Simulation summary

Within r2SCAN on HSE06 geometries, yttrium substituting for aluminum adjacent to carbon substituting for aluminum in α-alumina (charge +2, spin 1/2, about C1 symmetry, nucleus: O with 4 Al at 1.88 to 2.05 Å, 2.34 Å from the atom with the most spin) is found to have a quadrupolar coupling constant χ of oxygen-17 of -1.85 MHz and a Voronoi spin population of the atom of 0.228 electrons.
Selenium substituting for oxygen in monoclinic hafnium oxide (charge +1, spin 1/2, on the O site with 3 Hf at a mean 2.08 Å, about C1 symmetry, nucleus: O with 4 Hf at 2.13 to 2.32 Å, 2.93 Å from the atom with the most spin) was studied in r2SCAN on HSE06 geometries (remark: this charge is never the stable one), where its quadrupolar coupling constant χ of oxygen-17 equals -0.99 MHz and its Voronoi spin population of the atom equals 0.020 electrons.
Within r2SCAN on HSE06 geometries, magnesium substituting for zirconium adjacent to hafnium substituting for zirconium in monoclinic zirconia [No. 14] (charge -1, spin 1/2, about C1 symmetry, nucleus: O with 2 Zr at 1.99 to 2.02 Å and 1 Mg at 2.14 Å, 2.77 Å from the atom with the most spin) (remark: this charge is never the stable one) is found to have a quadrupolar coupling constant χ of oxygen-17 of 1.21 MHz and a Voronoi spin population of the atom of 0.039 electrons.
Lanthanum substituting for zirconium adjacent to aluminum substituting for zirconium in ordered Hf0.5Zr0.5O2 [No. 7] (polar orthorhombic phase, Hf and Zr in alternate (001) planes, charge -1, spin 1/2, about C1 symmetry, nucleus: O with 2 Zr at 2.06 to 2.15 Å and 1 Hf at 2.13 Å, 2.65 Å from the atom with the most spin) was studied in r2SCAN on HSE06 geometries (remark: this charge is never the stable one), where its quadrupolar coupling constant χ of oxygen-17 equals 1.41 MHz and its Voronoi spin population of the atom equals 0.042 electrons.